{"compound": "hexagonal Sr2Mo3As3", "space_group": "P-6m2", "method": "r²SCAN", "reflectivity at 450 nm [%]": 44, "reflectivity at 550 nm [%]": 44, "reflectivity at 633 nm [%]": 44, "reflectivity at 650 nm [%]": 45}
{"compound": "trigonal CsNaPtH6", "space_group": "P312", "method": "r²SCAN", "m_e* in the ab plane [m0]": 1.8, "electron effective mass along [001] [m0]": 0.93}
{"compound": "rhombohedral BiScCr2O6", "space_group": "R3", "method": "r²SCAN+U", "bulk modulus [GPa]": 173}
{"compound": "orthorhombic Fe5CuAl6", "space_group": "Cmmm", "method": "r²SCAN", "Fe 3d orbital occupancy per atom": 6.9, "band center ε_3d − E_F of occupied Fe states [eV]": -2.68, "Cu 3d orbital occupancy per atom": 9.7, "band center ε_3d − E_F of occupied Cu states [eV]": -4.01, "Al 3p orbital occupancy per atom": 2.5, "band center ε_3p − E_F of occupied Al states [eV]": -4.26}
{"compound": "LaAu3Al", "space_group": "P63/mmc", "method": "r²SCAN", "optical absorption per unit volume of a small spherical particle in water between 400 and 700 nm [μm²/μm³]": 20, "optical absorption per unit volume of a small spherical particle in water between 700 and 1350 nm [μm²/μm³]": 5.4}
{"compound": "Ag2CdGeTe4", "space_group": "I-42m", "method": "r²SCAN+rVV10", "elastic stiffness C11 [GPa]": 57.1, "elastic stiffness C12 [GPa]": 40.5, "elastic stiffness C13 [GPa]": 40.6, "elastic stiffness C33 [GPa]": 56.7, "elastic stiffness C44 [GPa]": 18.1, "elastic stiffness C66 [GPa]": 19.5}
{"compound": "tetragonal Cs2HgAlBr5", "space_group": "I4mm", "method": "r²SCAN with spin–orbit coupling", "VB spin splitting [meV]": 67, "SOC-induced conduction-band spin splitting [meV]": 140, "linear spin-splitting coefficient of the conduction band [eV Å]": 0.69}
{"compound": "monoclinic K3FeSe3", "space_group": "P2_1/c", "method": "r²SCAN+rVV10", "mean Bader atomic volume of potassium [Å³]": 22.6, "mean Bader atomic volume of iron [Å³]": 13.1, "mean Bader atomic volume of selenium [Å³]": 42.7}
{"compound": "triclinic (C4H10N2)(C6H6O2)", "space_group": "P-1", "method": "r²SCAN+rVV10", "⟨q_Bader⟩(C) [e]": 0.22, "⟨q_Bader⟩(H) [e]": 0.15, "⟨q_Bader⟩(O) [e]": -1.25, "⟨q_Bader⟩(N) [e]": -1.11}
{"compound": "rhombohedral RbKV2Cl8", "space_group": "R-3", "method": "r²SCAN+U+rVV10", "mean Bader atomic volume of rubidium [Å³]": 29.6, "mean Bader atomic volume of potassium [Å³]": 22.1, "mean Bader atomic volume of vanadium [Å³]": 11.0, "mean Bader atomic volume of chlorine [Å³]": 35.0}
{"compound": "orthorhombic Ho2SiO4Se", "space_group": "Pbcm", "method": "r²SCAN", "⟨q_Bader⟩(Ho) [e]": 2.17, "⟨q_Bader⟩(Si) [e]": 3.30, "⟨q_Bader⟩(O) [e]": -1.60, "⟨q_Bader⟩(Se) [e]": -1.27}
{"compound": "tetragonal Sr2Ni4Ga3Si", "space_group": "P-4m2", "method": "r²SCAN", "lightness in the CIE L*a*b* color space": 83, "CIELAB a*": -1, "colour coordinate b*": 11, "CIELAB chroma C*": 11}
{"compound": "monoclinic Ca8Mg2Au", "space_group": "C2/m", "method": "r²SCAN", "EFG V_zz (Mg) [×10²¹ V/m²]": -0.50, "(V_xx − V_yy)/V_zz at the Mg site": 0.32, "Mg quadrupolar coupling magnitude [MHz]": 2.38, "highest zero-field quadrupole resonance frequency of the Mg nuclei [MHz]": 0.701}
{"compound": "monoclinic Ag2CdGaF8", "space_group": "P2/m", "method": "r²SCAN", "average electron effective mass [m0]": 10.00}
{"compound": "tetragonal Hf2TiSi2", "space_group": "P4/mbm", "method": "r²SCAN", "DOS at E_F with SOC [per eV per atom]": 0.38, "cohesive energy E_c including the spin-orbit interaction [eV atom⁻¹]": 6.04}
{"compound": "Na3Ce2ThTe6", "space_group": "C2/m", "method": "r²SCAN+rVV10", "J_s [T]": 0.079, "spin polarisation P(E_F) [%]": 73}
{"compound": "tetragonal Hf2MnIr", "space_group": "P4/mmm", "method": "r²SCAN", "mean Bader atomic volume of hafnium [Å³]": 13.1, "mean Bader atomic volume of manganese [Å³]": 16.1, "mean Bader atomic volume of iridium [Å³]": 23.7}
{"compound": "orthorhombic PrNi3In6", "space_group": "Pmmn", "method": "r²SCAN", "ε_2 at 3 eV excluding the intraband (Drude) term": 17, "ε_2 at 5 eV excluding the intraband (Drude) term": 7.8}
{"compound": "tetragonal cesium lead bromide", "space_group": "P4/mbm", "method": "r²SCAN+rVV10", "m_e* in the ab plane [m0]": 1.0, "electron effective mass along [001] [m0]": 0.10}
{"compound": "hexagonal Sr2Au2BiAs", "space_group": "P-6m2", "method": "r²SCAN+rVV10", "shortest Au–As bond length [Å]": 2.70, "shortest Au–Bi bond length [Å]": 2.70, "shortest Sr–Au bond length [Å]": 3.37}
{"compound": "monoclinic CuIn2Se2S2", "space_group": "C2", "method": "r²SCAN+rVV10", "formation enthalpy [eV atom⁻¹]": -0.52}
{"compound": "MgPd2Sb2", "space_group": "Pmmn", "method": "HSE", "calculated E_gap [eV]": 0.00}
{"compound": "tetragonal Ca2Pd4Ga3Al", "space_group": "P-4m2", "method": "r²SCAN", "formation enthalpy [eV atom⁻¹]": -0.78}
{"compound": "tetragonal La2FeZnN", "space_group": "P4/mmm", "method": "r²SCAN", "partial DOS of La 5d states at E_F per eV and La atom": 0.48, "partial DOS of La 4f states at E_F per eV and La atom": 0.070, "partial DOS of Fe 3d states at E_F per eV and Fe atom": 0.30, "partial DOS of Zn 3d states at E_F per eV and Zn atom": 0.008, "partial DOS of N 2p states at E_F per eV and N atom": 0.038}